Q: What does PBEsol give for Ca3NSb (Pm-3m) (keeping the Ca3NBi lattice)?
A: The avg. NN distance r_NN is 2.626 Å and the mean Sb-site bond distance (CN = 12) is 3.429 Å.

Q: What does PBE+D3(BJ) give for ordered SnS1.5Se0.5 (P-6m2) (keeping the W2S3Se lattice)?
A: The avg. NN distance r_NN is 2.596 Å and the mean Sn-site bond distance (CN = 6) is 2.597 Å.

Task: estimate the PBEsol result for Li2TaO2 (C2/m) (on the lattice of Li2VO2).
Answer: avg. NN distance r_NN 1.906 Å and mean Ta-site bond distance (CN = 6) 2.275 Å

Q: What does PBE give for hcp Zr (remark: doubtful)?
A: The avg. NN distance r_NN is 3.193 Å and the mean Zr-site bond distance (CN = 12) is 3.211 Å.

Task: estimate the PBEsol result for GaAlPSb (P3m1) (+2.25% shear strain between [1-100] and [0001]).
Answer: avg. NN distance r_NN 2.448 Å, shortest Sb–X distance (X in the first shell) 2.583 Å and largest Sb–ligand distance in the first coordination shell 2.642 Å

Task: estimate the PBE result for C2SiTi (P3m1) (keeping the ZrSiC2 lattice).
Answer: avg. NN distance r_NN 2.033 Å and mean Ti-site bond distance (CN = 4) 2.105 Å

Q: What does rev-vdW-DF2 give for ordered Si0.5Ge0.5C (P-6m2) ((10-10) plane strained biaxially by -2.25%, remaining dimensions unchanged)?
A: The avg. NN distance r_NN is 1.805 Å, the shortest C–X distance (X in the first shell) is 1.805 Å and the largest C–ligand distance in the first coordination shell is 1.816 Å.

Task: estimate the PBE result for W3AlMo2N6 (Cm) (+1.5% shear strain between [001] and [010]).
Answer: avg. NN distance r_NN 2.095 Å, shortest W–X distance (X in the first shell) 2.105 Å and largest W–ligand distance in the first coordination shell 2.281 Å

Q: What does PBEsol give for O6Pb2TaTi (P4/mmm) (keeping the Pb2HfTaO6 lattice)?
A: The avg. NN distance r_NN is 2.173 Å and the mean Ti-site bond distance (CN = 6) is 2.044 Å.

Q: What does PBEsol give for Pt2SiGe3 (Cm) (on the lattice of Sn2SiGe3)?
A: The avg. NN distance r_NN is 2.487 Å and the mean Pt-site bond distance (CN = 4) is 2.495 Å.

Q: What does PBE give for ordered BaAl2As0.5P1.5 (P21) (uniaxial ε_[100] = -1.5%, ε_⊥ = 0)?
A: The avg. NN distance r_NN is 2.583 Å, the shortest As–X distance (X in the first shell) is 2.518 Å and the largest As–ligand distance in the first coordination shell is 2.562 Å.

Task: estimate the r2SCAN result for ordered AlP0.25As0.75 (Cm) (keeping the Ga4PAs3 lattice).
Answer: avg. NN distance r_NN 2.410 Å and mean Al-site bond distance (CN = 4) 2.430 Å

Q: What does PBE give for a two-dimensional structure of Se10Sn2Ti2W?
A: The avg. NN distance r_NN is 2.577 Å, the geometric thickness (center to center of the outermost atoms) is 3.214 Å, the unit-cell edge length a is 6.380 Å, the b-axis lattice constant is 18.61 Å and the mean W-site bond distance (CN = 6) is 2.557 Å.

Q: What does PBE give for ordered Sn0.125Si0.875 (P-4m2) (keeping the GeSi7 lattice)?
A: The avg. NN distance r_NN is 2.359 Å and the mean Sn-site bond distance (CN = 4) is 2.513 Å.

Q: What does PBE give for Mg14GaSb (P-6m2) (remark: doubtful: the k-mesh, or the interpolation on it, may be too coarse)?
A: The avg. NN distance r_NN is 3.107 Å, the unit-cell edge length a is 6.395 Å and the cell length c is 10.15 Å.

Task: estimate the PBEsol result for F12Na4SiTi (R-3m) (keeping the Na4MnSiF12 lattice).
Answer: avg. NN distance r_NN 1.972 Å and mean Ti-site bond distance (CN = 6) 1.861 Å